DFT results

compound	system	method	remark	adsorption energy before reaction (negative if bound) [eV]	reaction energy after desorption of the gaseous product, relative to the separated reactants [eV]	E_rxn with the gaseous product still adsorbed, relative to the separated reactants [eV]	product desorption energy [eV]
4H-SiC (0001̄) surface with the remaining sites H-covered	reaction H2(g) + Cl* → H* + HCl(g) (exchange with a surface group; the two bonds swap partners) at a surface C atom, C-H at a neighbouring site, 0.98 nm² periodic surface cell	HSE06-D3(BJ)//r2SCAN+rVV10 with a CCSD(T) cluster correction	not checked against measurements	-0.07	-0.67	-0.84	0.18